DFT results

DFT-r2SCAN gives an O atom (bonded to 1 In and 2 Ga; 3.57 Å from the defect) at interstitial H (charge -1; as a hydroxyl; nearest metals In at 2.4 Å, Ga at 2.4 Å, Ga at 2.5 Å, Ga at 2.8 Å and Ga at 3.1 Å) in amorphous indium-gallium oxide (1:1 In:Ga) (remark: such values missed their lab check; a learned potential made the glass; it may ionize in a larger cell; metals trap two of the electrons, and in HSE06 such forms are almost never as stable as charge +1) a ¹⁷O quadrupole coupling constant (C_Q) of 5.14 MHz and an electric field gradient asymmetry parameter of 0.74. LAK on r2SCAN geometries gives an O atom (bonded to 2 Ga and 1 Zn; 2.94 Å from the defect) at interstitial H (charge -1; as H on metal; nearest metals Ga at 1.6 Å, Zn at 2.1 Å, Ga at 2.9 Å, Zn at 3.0 Å and Zn at 3.3 Å) in amorphous gallium-zinc oxide (1:1 Ga:Zn) (remark: such values missed their lab check; a learned potential made the glass; usually not the lowest form at this charge) a ¹⁷O quadrupole coupling constant (C_Q) of 5.27 MHz. HSE06 on r2SCAN geometries predicts that an O atom (bonded to 3 In and 1 Ga at 1.94 to 2.35 Å) in amorphous indium-gallium oxide (2:1 In:Ga) (pristine, quenched model 7) (remark: such values missed their lab check; a learned potential made the glass) has a ¹⁷O quadrupole coupling constant (C_Q) of 3.64 MHz. LAK on r2SCAN geometries predicts that an O atom (bonded to 3 In and 1 Zn; 2.62 Å from the defect) at an O vacancy (charge 0; the missing O was bonded to 3 In and 1 Ga; nearest metals In at 1.7 Å, In at 2.3 Å, Ga at 2.5 Å, Ga at 2.8 Å and In at 2.8 Å) in amorphous In-Ga-Zn-O (In:Ga:Zn = 2:3:1) (remark: such values missed their lab check; a learned potential made the glass) has a ¹⁷O quadrupole coupling constant (C_Q) of -2.42 MHz. LAK on r2SCAN geometries predicts that an O atom (neighbours Zn at 1.95 Å (which has 4 O), In at 2.11 Å (5 O), In at 2.15 Å (6 O), In at 2.20 Å (6 O); 2.27 Å from the defect) at an O vacancy with one H 3.9 Å away (charge +1; as H on metal; the missing O was bonded to 1 In and 3 Zn; the metals nearest to the vacant site are Zn at 2.0 Å, Zn at 2.1 Å, Zn at 2.4 Å, In at 2.5 Å and In at 3.0 Å) in amorphous In-Ga-Zn-O (In:Ga:Zn = 3:1:1) (remark: such values missed their lab check; a learned potential made the glass; the sign means little, as η is near 1) has a ¹⁷O quadrupole coupling constant (C_Q) of -1.96 MHz and an electric field gradient asymmetry parameter of 0.92. DFT-r2SCAN predicts that an O atom (bonded to 2 In and 1 Ga; 3.83 Å from the defect) at an O vacancy (charge +2; the missing O was bonded to 1 In, 1 Ga and 2 Zn; nearest metals Ga at 2.0 Å, Zn at 2.1 Å, Zn at 2.5 Å, In at 2.7 Å and Ga at 3.5 Å) in amorphous In-Ga-Zn-O (In:Ga:Zn = 1:3:2) (remark: such values missed their lab check; a learned potential made the glass; includes a lasting rearrangement of the glass) has a ¹⁷O quadrupole coupling constant (C_Q) of 4.47 MHz and an electric field gradient asymmetry parameter of 0.34. DFT-r2SCAN gives an O atom (bonded to 2 In and 1 Zn; 3.00 Å from the defect) at two interstitial H from a split H2 (charge 0; as one H on metal and a hydroxyl; the metals nearest to either H are In at 1.7 Å, Zn at 2.4 Å, Zn at 2.4 Å, In at 2.8 Å and Zn at 3.4 Å) in low-density amorphous InGaZnO$_4$ (4.75 g/cm³) (remark: such values missed their lab check; a learned potential made the glass; the structure isn't a minimum in HSE06) a ¹⁷O quadrupole coupling constant (C_Q) of 3.95 MHz and an electric field gradient asymmetry parameter of 0.12. LAK on r2SCAN geometries gives an O atom (bonded to 3 Ga; 3.02 Å from the defect) at interstitial H (charge -1; as H on metal; nearest metals Ga at 1.5 Å, Ga at 2.4 Å, Ga at 3.1 Å, Ga at 3.2 Å and Ga at 3.3 Å) in amorphous Ga$_2$O$_3$ (remark: such values missed their lab check; a learned potential made the glass; usually not the lowest form at this charge) a ¹⁷O quadrupole coupling constant (C_Q) of 4.84 MHz. HSE06 on r2SCAN geometries gives an O atom (bonded to 3 In at 2.04 to 2.09 Å) (the lower in coupling of 2 such) in amorphous indium-zinc oxide (2:1 In:Zn) (pristine, quenched model 3) (remark: such values missed their lab check; a learned potential made the glass) a ¹⁷O quadrupole coupling constant (C_Q) of 5.34 MHz. LAK on r2SCAN geometries predicts that an O atom (bonded to 1 In and 2 Ga; 2.81 Å from the defect) at an O vacancy (charge 0; the missing O was bonded to 2 Ga and 1 Zn; nearest metals Zn at 1.6 Å, Ga at 1.7 Å, Ga at 2.3 Å, Ga at 2.8 Å and Zn at 3.7 Å) in amorphous In-Ga-Zn-O (In:Ga:Zn = 1:2:1) (remark: such values missed their lab check; a learned potential made the glass) has a ¹⁷O quadrupole coupling constant (C_Q) of 5.83 MHz. HSE06 on r2SCAN geometries predicts that an O atom (neighbours Ga at 1.87 Å (which has 4 O), Zn at 1.89 Å (3 O), Zn at 1.92 Å (3 O); 2.69 Å from the defect) at an O vacancy holding one H (charge +1; as H on metal; the missing O was bonded to 1 Ga and 2 Zn; nearest metals Ga at 1.8 Å, Zn at 1.9 Å, Zn at 2.4 Å, Zn at 3.3 Å and Zn at 3.4 Å) in amorphous gallium-zinc oxide (1:2 Ga:Zn) (remark: such values missed their lab check; a learned potential made the glass) has a ¹⁷O quadrupole coupling constant (C_Q) of 5.73 MHz and an electric field gradient asymmetry parameter of 0.46. LAK on r2SCAN geometries predicts that an O atom (bonded to 1 Ga and 3 Zn; 3.26 Å from the defect) at interstitial H (charge -1; as a hydroxyl; nearest metals Ga at 2.4 Å, Zn at 2.5 Å, Ga at 2.7 Å, Zn at 2.8 Å and Ga at 2.9 Å) in amorphous gallium-zinc oxide (2:1 Ga:Zn) (remark: such values missed their lab check; a learned potential made the glass; metals trap two of the electrons; includes a lasting rearrangement of the glass; the sign means little, as η is near 1) has a ¹⁷O quadrupole coupling constant (C_Q) of -1.91 MHz. LAK on r2SCAN geometries gives an O atom (bonded to 2 In and 2 Zn; to 3 In and 1 Zn without the defect; 2.73 Å from the defect) at interstitial H (charge -1; as H on metal; nearest metals In at 1.9 Å, In at 1.9 Å, In at 2.3 Å, In at 3.0 Å and Zn at 3.6 Å) in amorphous indium-zinc oxide (5:1 In:Zn) (remark: such values missed their lab check; a learned potential made the glass; usually not the lowest form at this charge) a ¹⁷O quadrupole coupling constant (C_Q) of -2.69 MHz. HSE06 on r2SCAN geometries predicts that an O atom (bonded to 1 In and 2 Zn; 2.90 Å from the defect) at an O vacancy with one H 2.6 Å away (charge -1; as H on metal; the missing O was bonded to 2 In and 1 Zn; the metals nearest to the vacant site are Zn at 1.7 Å, In at 1.7 Å, In at 1.9 Å, In at 3.2 Å and Zn at 3.7 Å) in amorphous In-Zn oxide (In:Zn = 1:2) (remark: such values missed their lab check; a learned potential made the glass; metals trap two of the electrons, and in HSE06 such forms are almost never as stable as charge +1) has a ¹⁷O quadrupole coupling constant (C_Q) of 3.39 MHz. DFT-r2SCAN predicts that an O atom (bonded to 1 In, 1 Ga and 1 Zn; 3.58 Å from the defect) at an O vacancy (charge 0; the missing O was bonded to 2 In and 1 Ga; nearest metals In at 1.5 Å, In at 2.0 Å, Ga at 2.1 Å, Ga at 3.2 Å and Zn at 3.4 Å) in amorphous In-Ga-Zn-O (In:Ga:Zn = 2:1:2) (remark: such values missed their lab check; a learned potential made the glass) has a ¹⁷O quadrupole coupling constant (C_Q) of -3.60 MHz and an electric field gradient asymmetry parameter of 0.52. LAK on r2SCAN geometries predicts that an O atom (bonded to 4 Zn; 2.80 Å from the defect) at an O vacancy holding two H (charge +2; as one H on metal and a hydroxyl; the missing O was bonded to 2 In and 2 Zn; nearest metals Zn at 1.9 Å, Zn at 1.9 Å, In at 2.6 Å, In at 2.9 Å and Zn at 3.3 Å) in amorphous indium-zinc oxide (1:5 In:Zn) (remark: such values missed their lab check; a learned potential made the glass) has a ¹⁷O quadrupole coupling constant (C_Q) of 2.89 MHz.